Computed values

* α-selenium dioxide, -3.6% [100] uniaxial strain, lateral dimensions fixed: rev-vdW-DF2 strong-absorption onset (α = 10 μm⁻¹) 3.726 eV, 589 nm reflectivity 16.80 %, index of refraction at 589 nm 2.389, Im(ñ) at 589 nm 0.000, index of refraction at 193 nm 1.536, Im(ñ) at 193 nm 1.479; vs expt.: unstrained SeO2 (P42/mbc): refractive index 1.76 (at 589 nm)
* HfSn3O8 (P422, No. 89): MS-B86bl strong-absorption onset (α = 10 μm⁻¹) 3.344 eV, 589 nm reflectivity 17.16 %, index of refraction at 589 nm 2.412, Im(ñ) at 589 nm 0.070, index of refraction at 193 nm 2.225, Im(ñ) at 193 nm 0.702
* potassium cyanide (Cc, No. 9), at 2 GPa: DFT-r2SCAN strong-absorption onset (α = 10 μm⁻¹) 6.516 eV, 589 nm reflectivity 4.812 %, index of refraction at 589 nm 1.562, Im(ñ) at 589 nm 0.000, index of refraction at 193 nm 1.923, Im(ñ) at 193 nm 0.128; vs expt.: KCN (cubic, Fm-3m) at ambient pressure: refractive index 1.41 (at 589 nm)
* monoclinic Y2O3 (C2/m), at 20 GPa: DFT-PBEsol strong-absorption onset (α = 10 μm⁻¹) 5.030 eV, 589 nm reflectivity 14.31 %, index of refraction at 589 nm 2.217, Im(ñ) at 589 nm 0.000, index of refraction at 193 nm 2.862, Im(ñ) at 193 nm 0.738; vs expt.: Y2O3 (B, C2/m) at ambient pressure: refractive index 1.97 (at 589 nm)
* In4Ga3AlP8 (P-4m2, No. 115): DFT-PBEsol strong-absorption onset (α = 10 μm⁻¹) 2.232 eV, 589 nm reflectivity 35.55 %, index of refraction at 589 nm 3.915, Im(ñ) at 193 nm 2.744
* SnGe2SiS8 (P-4): PBE0-1/3 strong-absorption onset (α = 10 μm⁻¹) 5.068 eV, 589 nm reflectivity 16.02 %, index of refraction at 589 nm 2.334, Im(ñ) at 589 nm 0.000, index of refraction at 193 nm 3.013, Im(ñ) at 193 nm 0.787
* Ba2CoZnO2S2 (P3m1, No. 156): DFT-r2SCAN strong-absorption onset (α = 10 μm⁻¹) 3.220 eV, 589 nm reflectivity 16.03 %, index of refraction at 589 nm 2.320, Im(ñ) at 589 nm 0.167, index of refraction at 193 nm 2.239, Im(ñ) at 193 nm 1.003
* Ga5H9 (I4mm, No. 107), at 1 GPa: GW (G₀W₀@PBEsol) strong-absorption onset (α = 10 μm⁻¹) 4.290 eV, 589 nm reflectivity 13.31 %, index of refraction at 589 nm 2.149, Im(ñ) at 589 nm 0.000, index of refraction at 193 nm 2.175, Im(ñ) at 193 nm 1.693
* chalcopyrite zinc tin phosphide: DFT-PBEsol strong-absorption onset (α = 10 μm⁻¹) 1.814 eV, 589 nm reflectivity 43.63 %, index of refraction at 589 nm 4.433, Im(ñ) at 589 nm 1.393, index of refraction at 193 nm 1.255, Im(ñ) at 193 nm 2.554
* Al3GaNPAs2 (Cm, No. 8): DFT-HSE06 strong-absorption onset (α = 10 μm⁻¹) 3.033 eV, 589 nm reflectivity 26.43 %, index of refraction at 589 nm 3.114, Im(ñ) at 589 nm 0.080, index of refraction at 193 nm 2.118, Im(ñ) at 193 nm 2.628
* KRbU2O6 (Fm-3m, No. 225): DFT-HSE06 (remark: doubtful: the result may have an error that comes from the set-up or the analysis) strong-absorption onset (α = 10 μm⁻¹) 6.139 eV, 589 nm reflectivity 11.22 %, index of refraction at 589 nm 2.008, Im(ñ) at 589 nm 0.000, index of refraction at 193 nm 2.775, Im(ñ) at 193 nm 0.442
* Sc2VAsO8 (Amm2, No. 38), (001) plane strained biaxially by +2.25%: rMS-RPBEl strong-absorption onset (α = 10 μm⁻¹) 4.121 eV, 589 nm reflectivity 12.62 %, index of refraction at 589 nm 2.102, Im(ñ) at 589 nm 0.000, index of refraction at 193 nm 2.099, Im(ñ) at 193 nm 1.046
* BeMg3TeS3 (Amm2, No. 38): BEEF-vdW strong-absorption onset (α = 10 μm⁻¹) 3.829 eV, 589 nm reflectivity 16.76 %, index of refraction at 589 nm 2.386, Im(ñ) at 589 nm 0.000, index of refraction at 193 nm 2.426, Im(ñ) at 193 nm 1.947
* KCO2H (Cmcm, No. 63): DFT-PBEsol strong-absorption onset (α = 10 μm⁻¹) 5.574 eV, 589 nm reflectivity 5.560 %, index of refraction at 589 nm 1.617, Im(ñ) at 589 nm 0.000, index of refraction at 193 nm 1.475, Im(ñ) at 193 nm 0.681
* PoBiBr (P3m1, No. 156): PBE0 strong-absorption onset (α = 10 μm⁻¹) 2.506 eV, 589 nm reflectivity 33.94 %, index of refraction at 589 nm 3.789, Im(ñ) at 589 nm 0.089, index of refraction at 193 nm 0.558, Im(ñ) at 193 nm 1.994
* Sr3WS6 (C2/m, No. 12): evGW@r2SCAN strong-absorption onset (α = 10 μm⁻¹) 1.838 eV, 589 nm reflectivity 42.12 %, index of refraction at 589 nm 4.028, Im(ñ) at 589 nm 1.599, index of refraction at 193 nm 2.501, Im(ñ) at 193 nm 1.217
* K3Ag3SbAs (R3m, No. 160), at 1.5 GPa: evGW0@PBEsol strong-absorption onset (α = 10 μm⁻¹) 2.202 eV, 589 nm reflectivity 32.12 %, index of refraction at 589 nm 3.574, Im(ñ) at 589 nm 0.373, index of refraction at 193 nm 1.007, Im(ñ) at 193 nm 1.340
* Y6ScGaN8 (P2/m): DFT-HSE06 strong-absorption onset (α = 10 μm⁻¹) 2.295 eV, 589 nm reflectivity 26.93 %, index of refraction at 589 nm 3.132, Im(ñ) at 589 nm 0.272, index of refraction at 193 nm 2.478, Im(ñ) at 193 nm 0.981
* Li8SnGeO8 (Amm2, No. 38), [010], [001] shear strain component = +1.5%: GW (G₀W₀@r2SCAN) strong-absorption onset (α = 10 μm⁻¹) 6.364 eV, 589 nm reflectivity 5.947 %, index of refraction at 589 nm 1.645, Im(ñ) at 589 nm 0.000, index of refraction at 193 nm 1.995, Im(ñ) at 193 nm 0.170
* LiAgAl2Sn2Se8 (Imm2, No. 44), +1.5% axial strain in the [001] direction: DFT-PBEsol strong-absorption onset (α = 10 μm⁻¹) 2.131 eV, 589 nm reflectivity 29.42 %, index of refraction at 589 nm 3.300, Im(ñ) at 589 nm 0.459, index of refraction at 193 nm 1.601, Im(ñ) at 193 nm 2.121
* methane (I-43m, No. 217): DFT (LDA) strong-absorption onset (α = 10 μm⁻¹) 8.137 eV, 589 nm reflectivity 4.904 %, index of refraction at 589 nm 1.569, Im(ñ) at 589 nm 0.000, index of refraction at 193 nm 1.764, Im(ñ) at 193 nm 0.000
* K2NiF4-type Ca2GeO4 (I4/mmm): DFT-r2SCAN strong-absorption onset (α = 10 μm⁻¹) 5.356 eV, 589 nm reflectivity 10.26 %, index of refraction at 589 nm 1.943, Im(ñ) at 589 nm 0.000, index of refraction at 193 nm 2.511, Im(ñ) at 193 nm 0.407
* MgCd3SeTe3 (P3m1), -3.6% biaxial strain in the (0001) plane: DFT-HSE06 strong-absorption onset (α = 10 μm⁻¹) 3.302 eV, 589 nm reflectivity 20.02 %, index of refraction at 589 nm 2.616, Im(ñ) at 589 nm 0.084, index of refraction at 193 nm 2.077, Im(ñ) at 193 nm 2.194
* AgInS2O8 (C2/m): mTASK strong-absorption onset (α = 10 μm⁻¹) 6.983 eV, 589 nm reflectivity 4.844 %, index of refraction at 589 nm 1.564, Im(ñ) at 589 nm 0.000, index of refraction at 193 nm 1.714, Im(ñ) at 193 nm 0.021
* Fr3RbBrCl3 (Amm2, No. 38), lattice parameters set to Fr3KBrCl3 values: DFT-HSE06 strong-absorption onset (α = 10 μm⁻¹) 6.510 eV, 589 nm reflectivity 5.317 %, index of refraction at 589 nm 1.599, Im(ñ) at 589 nm 0.000, index of refraction at 193 nm 1.909, Im(ñ) at 193 nm 0.136
* In6TeSe2S3 (P3m1, No. 156): HSE06+D3 strong-absorption onset (α = 10 μm⁻¹) 3.241 eV, 589 nm reflectivity 21.83 %, index of refraction at 589 nm 2.751, Im(ñ) at 589 nm 0.085, index of refraction at 193 nm 1.731, Im(ñ) at 193 nm 2.208
* RbICl6 (R-3m): HLE16 strong-absorption onset (α = 10 μm⁻¹) 2.279 eV, 589 nm reflectivity 25.50 %, index of refraction at 589 nm 3.039, Im(ñ) at 589 nm 0.052, index of refraction at 193 nm 0.908, Im(ñ) at 193 nm 0.000
* SrCu2GeS4 (I-42m): DFT-HSE06 strong-absorption onset (α = 10 μm⁻¹) 3.361 eV, 589 nm reflectivity 18.85 %, index of refraction at 589 nm 2.534, Im(ñ) at 589 nm 0.000, index of refraction at 193 nm 2.476, Im(ñ) at 193 nm 1.238
* orthorhombic GeS (Pnma): DFT-r2SCAN strong-absorption onset (α = 10 μm⁻¹) 2.158 eV, 589 nm reflectivity 39.07 %, index of refraction at 589 nm 4.306, index of refraction at 193 nm 1.618, Im(ñ) at 193 nm 2.792; vs expt.: refractive index 3.267 (at 589 nm)
* SrP2PtO6 (R-3m): DFT-r2SCAN strong-absorption onset (α = 10 μm⁻¹) 4.241 eV, 589 nm reflectivity 14.75 %, index of refraction at 589 nm 2.195, Im(ñ) at 589 nm 0.301, index of refraction at 193 nm 1.873, Im(ñ) at 193 nm 0.947
* AuSbS2 (Pnma, No. 62), at 3 GPa: optPBE-vdW strong-absorption onset (α = 10 μm⁻¹) 1.511 eV, 589 nm reflectivity 47.49 %, index of refraction at 589 nm 4.256, Im(ñ) at 589 nm 2.190, index of refraction at 193 nm 1.787, Im(ñ) at 193 nm 1.969
* RbAlS2 (Ama2): DFT-r2SCAN strong-absorption onset (α = 10 μm⁻¹) 4.941 eV, 589 nm reflectivity 9.597 %, index of refraction at 589 nm 1.898, Im(ñ) at 589 nm 0.000, index of refraction at 193 nm 2.498, Im(ñ) at 193 nm 1.052